[r2SCAN] Bi2 I1 La1 O4 (space group P4/mmm), Pb incorporated on the Bi sublattice, 1 in 8: total spin magnetic moment of the cell = 0.905 Bohr magnetons, largest atomic spin magnetic moment = 0.115 Bohr magnetons
[r2SCAN] intermetallic Zr6NbBi (space group Amm2): ΔEf = -0.06 eV per atom
[r2SCAN] Na6 O9 S2 (space group I4/mmm), N incorporated on the O sublattice (6-fold site), 1 in 18: length of lattice vector a = 6.820 Å, lattice parameter c = 9.623 Å, ⟨d⟩ from the doped site to its 6 NNs = 2.355 Å, lattice volume change on a per-atom basis = 1.346 %
[r2SCAN+SOC] calcium gold copper phosphide (Ca2AuCuP2) (space group P-6m2), neutral P vacancy defect (next to 3 Cu), 24-atom cell, from the pure elements: formation enthalpy = 4.05 eV
[r2SCAN] Pt4PdZn5 (space group P4/mmm), (101) surface, 11.2 Å film: density of electronic states g(E) within roughly 0.2 eV on either side of the Fermi level = 0.275 states/eV per atom
[MACE-MPA-0 (machine-learned potential)] ordered SrS0.8Se0.2 (space group C2/m): Voigt–Reuss–Hill shear modulus = 31.32 GPa, Young's modulus (Voigt–Reuss–Hill average) = 76.58 GPa, Poisson's ratio (Hill) = 0.223, longitudinal wave velocity of the polycrystalline aggregate = 4.833 km/s, shear sound speed (polycrystalline) = 2.887 km/s, θD from the mean sound velocity = 311.4 K
[r2SCAN] vanadium molybdenum germanide (VMo5Ge2) (space group P-4m2), neutral vanadium-on-Mo antisite (next to 4 Ge, 8 Mo and 2 V), 32-atom cell, from the pure elements: formation enthalpy = -0.59 eV
[vdW-DF3-opt1] intermetallic Ti3Rh(0 0 1) (space group Cmcm), 4.4 Å film (remark: doubtful: it includes the strain energy of another functional's geometry): γ_surf = 2.17 J m-2
[LDA] NaY2AgSe4 (space group P2/m), Cd substituting for Ag, 1 in 4 (remark: doubtful: it includes the strain energy of another functional's geometry): ΔE_sub = 0.07 eV
[PBEsol] titanium ruthenium arsenide (Ti5Ru6As) (space group Immm): θD from the mean sound velocity = 497.1 K
[r2SCAN] GdCrO3 (space group Pnma), (100) surface, 11.0 Å film (remark: not the ground state): γ_surf = 1.66 J m-2
[HSE06] Sr2IrPt3Al4 (space group P-4m2): density of electronic states g(E) within roughly 0.4 eV on either side of the Fermi level = 0.350 states/eV per atom
[HISS+SOC] Ca1 Ge1 O6 Se1(11-20) (space group P312), 4.9 Å film: VBM depth below vacuum = 8.34 eV
[PBEsol] Mg2 O4 Si1 (space group P-3m1), Pt incorporated on the Mg sublattice (site 2 of 2), 6.25% Pt: calculated ε(lowest unoccupied) − ε(highest occupied) = 0.899 eV
[r2SCAN] potassium yttrium bismuth sulfide (K2YBiS4) (space group P2/m): length of lattice vector a = 7.114 Å, unit cell dimension b = 4.083 Å, lattice parameter c = 7.691 Å
[HSE06] intermetallic InGa2Sn(1 0 1) (space group P4/nmm), 12.3 Å film: workfunction = 4.11 eV
[PBEsol] intermetallic TiAl2 (space group I4_1/amd), Mg incorporated on the Al sublattice (next to 8 Al and 4 Ti), 1 in 16: density of electronic states g(E) within roughly 0.4 eV on either side of the Fermi level = 0.470 states/eV per atom
[HSEsol] intermetallic TaNb2Mo3 (space group Amm2): density of electronic states g(E) within roughly 0.2 eV on either side of the Fermi level = 0.586 states/eV per atom
[SevenNet-0 (machine-learned potential)] Ta2Ru3Co3 (space group P-4m2), Pt substituting for Co (next to 4 Co, 4 Ru and 4 Ta), 1 in 12: ΔE_sub = -1.09 eV
[r2SCAN+D3(BJ)] vanadium platinum sulfide (VPtS4) (space group C2/m), atomically thin sheet, 2 layers: avg. NN distance rNN = 2.346 Å, out-of-plane distance between the outermost atoms = 8.413 Å, avg. interlayer spacing = 5.408 Å
[vdW-DF2] Al3 As3 Ga3 P2 Sb1 (space group Cm): volume per atom = 25.2 Å³ per atom
[HSE06] La8PtAu2, (110) film, about 10 Å thick (on the ordered crystal's own axes), with Lu for the outermost La: density of electronic states g(E) within roughly 0.2 eV on either side of the Fermi level = 0.925 states/eV per atom
[PBEsol] potassium sodium niobium oxide (K2NaNbO4) (space group I-4), (1 0 0) surface plane, 11.4 Å film: calculated bandgap = 3.32 eV
[PBEsol] Ag1 F1 Po1 Ra1(1 0 0) (space group P4/nmm), 9.4 Å film: VBM depth below vacuum = 3.52 eV